SiClN(CH3)2* ⟶ SiN(CH3)2* + Cl* at the Si-terminated (011) facet of PtSi (lattice constants b < a < c) / RPBE//rev-vdW-DF2 / activation barrier from the adsorbed reactant: 0.65 eV
removal of the CH3C(CH)CHC(CH2)CH3 ligand from adsorbed Ru(CH3C(CH)CHC(CH2)CH3) on Ru(10-15) to form Ru* + CH3C(CH)CHC(CH2)CH3* / optB88-vdW//rev-vdW-DF2 (remark: the same calculation in rev-vdW-DF2 missed its lab check; the barrier may be far too high, as the path may not begin at the reactant's lowest pose) / activation barrier from the adsorbed reactant: 1.44 eV
the reaction CH2CH* → CH2* + CH* on Ni/Si-terminated NiSi(010) (axes b < a < c) / RPBE//rev-vdW-DF2 (remark: the surface itself rearranges; the barrier may be too low, as DFT didn't follow the whole path) / activation barrier from the adsorbed reactant: 1.36 eV
elementary step MoOCl* + * → MoO* + Cl* on Mo(321) / RPBE//rev-vdW-DF2 / activation barrier from the adsorbed reactant: 0.13 eV
reaction Ir(Cp)* → Ir* + (Cp)* on Ir(111) precovered with 5.8 O per nm², 1.03 nm² cell / rev-vdW-DF2 (remark: this method missed its lab check on clean surfaces' barriers; DFT didn't follow the whole path) / activation barrier from the adsorbed reactant: 2.27 eV / reverse activation barrier from the separately adsorbed products: 1.95 eV / energy of the transition state less that on the clean surface, both relative to the gas: 1.35 eV
elementary step CH3O* + * → HCHO* + H* on Rh(211) / r2SCAN+rVV10//rev-vdW-DF2 (remark: the same calculation in rev-vdW-DF2 missed its lab check; the slab's lower magnetic state isn't used) / activation barrier from the adsorbed reactant: 0.61 eV
surface decomposition of SiH3Br* to SiH3* + Br* on the Si termination of Mo3Si(110) / optB88-vdW//rev-vdW-DF2 (remark: the same calculation in rev-vdW-DF2 missed its lab check; it probably has a faster way to split) / activation barrier from the adsorbed reactant: 0.14 eV / energy of the transition state relative to the gas-phase reactant: -1.35 eV
formation of TiN* and F* from adsorbed TiNF on (100)-oriented TiN with N/Ti surface termination / r2SCAN+rVV10//rev-vdW-DF2 (remark: the same calculation in rev-vdW-DF2 missed its lab check) / activation barrier from the adsorbed reactant: 1.86 eV
surface decomposition of CH3CH2CH2CH* to CH3CH2CH2C* + H* on the Al termination of Al3Ti(110) / rev-vdW-DF2 (remark: this method missed its lab check) / activation barrier from the adsorbed reactant: 0.50 eV
reaction MoO(OH)* → MoO* + OH* on Mo/Si-terminated tetragonal MoSi2(110) / rev-vdW-DF2 (remark: this method missed its lab check) / activation barrier from the adsorbed reactant: 1.74 eV
*SiH2Cl2 → *SiH2Cl + *Cl on t-WSi2(112) (tetragonal phase, Si-terminated) / RPBE//rev-vdW-DF2 (remark: the reactant is unbound in this method, so this means little) / activation barrier from the adsorbed reactant: 0.61 eV
elementary step SiHOH* + * → SiOH* + H* on W(110) / rev-vdW-DF2 (remark: this method missed its lab check) / activation barrier from the adsorbed reactant: 0.04 eV
Al(N(CH3)2)(acac)* decomposition to Al(N(CH3)2)* + acac* over Al3Sc(111) (Al/Sc-terminated), acac: acetylacetonate / RPBE//rev-vdW-DF2 (remark: DFT didn't follow the whole path) / activation barrier from the adsorbed reactant: 1.34 eV
H abstraction from adsorbed cyclo[CCH2CHCHCHCHCH2CH] giving adsorbed cyclo[CCH2CHCHCHCHCHCH] and adsorbed H on Al-terminated θ-CuAl2(001) / r2SCAN+rVV10//rev-vdW-DF2 (remark: the same calculation in rev-vdW-DF2 missed its lab check) / activation barrier from the adsorbed reactant: 1.17 eV
the reaction CH3CH(CH3)NCHCNC(CH2)CH3* → CH3CH(CH3)NCHC* + CH3C(CH2)N* on Si-terminated NiSi2(111) / rev-vdW-DF2 (remark: this method missed its lab check) / activation barrier from the adsorbed reactant: 1.01 eV
reaction Mo((CH3)3CN)2(N(CH3)2)2* → Mo((CH3)3CN)2(CH3NCH2)(N(CH3)2)* + H* on Mo/N-terminated β-Mo2N(001) / r2SCAN+rVV10//rev-vdW-DF2 (remark: the same calculation in rev-vdW-DF2 missed its lab check; the program warned about an electronic state) / activation barrier from the adsorbed reactant: 0.85 eV / energy of the transition state relative to the gas-phase reactant: -5.39 eV
acetylacetonate transfer from adsorbed Zn(acac) to the Ni(111) surface to leave a bare Zn adatom, acac: acetylacetonate / r2SCAN+rVV10//rev-vdW-DF2 (remark: the same calculation in rev-vdW-DF2 missed its lab check) / activation barrier from the adsorbed reactant: 0.36 eV
the reaction SiCl3* → SiCl2* + Cl* on Si-terminated CoSi2(111) / RPBE//rev-vdW-DF2 / activation barrier from the adsorbed reactant: 0.38 eV
conversion of adsorbed cyclo[CCCHCHCH] to adsorbed CCHCHCHC on RhAl(110) terminated by both Al and Rh / RPBE//rev-vdW-DF2 / activation barrier from the adsorbed reactant: 0.93 eV
surface decomposition of CO2* to CO* + O* on the Al termination of Al3Ta(110) / rev-vdW-DF2 (remark: this method missed its lab check; the saddle has no imaginary mode on a rigid slab) / activation barrier from the adsorbed reactant: 0.16 eV / energy of the transition state relative to the gas-phase reactant: -0.83 eV
surface decomposition of CH2C* to CHC* + H* on the Al termination of RuAl(100) / r2SCAN+rVV10//rev-vdW-DF2 (remark: the same calculation in rev-vdW-DF2 missed its lab check) / activation barrier from the adsorbed reactant: 1.03 eV
CH3NH* dissociation to CH3* + NH* on TaSi2(10-12)-Si / RPBE//rev-vdW-DF2 (remark: the surface itself rearranges) / activation barrier from the adsorbed reactant: 2.23 eV
elementary step Al(CH3)Br* → AlBr* + CH3* on Al-terminated γ-phase TiAl(110) / optB88-vdW//rev-vdW-DF2 (remark: the same calculation in rev-vdW-DF2 missed its lab check) / activation barrier from the adsorbed reactant: 0.41 eV
elementary step CH3N(CH)CCH* → CH3NCCH* + CH* on CoAl(110) with mixed Al/Co termination / rev-vdW-DF2 (remark: this method missed its lab check) / activation barrier from the adsorbed reactant: 0.59 eV
elementary step C2H5* + * → CH3CH* + H* on Co(0001) / rev-vdW-DF2 (remark: this method missed its lab check) / activation barrier from the adsorbed reactant: 0.42 eV